First-principles data

Calculations on the reaction Mo((CH3)3CN)2(N(CH3)2)2* → Mo(CH3C(CH2)(CH3)N)((CH3)3CN)(N(CH3)2)2* + H* on Mo(110) precovered with 9.1 O per nm² (surface cell area 1.75 nm²) with RPBE//rev-vdW-DF2 (remark: the layer rearranges into a higher form than its reference, and a lower one may exist; the reactant is unbound in this method, so this means little) yield a forward activation barrier from the adsorbed reactant of 1.48 eV.

Calculations on the reaction Rh(CH2CHCH)* → Rh* + CH2CHCH* on Rh(211) with RPBE//rev-vdW-DF2 (remark: the saddle has no imaginary mode on a rigid slab) yield a forward activation barrier from the adsorbed reactant of 0.45 eV.